DFT results

[DFT (PBE)] Sb3As (R-3m, No. 166): mixing energy relative to Sb and As in the R-3m structure = 14.71 meV atom⁻¹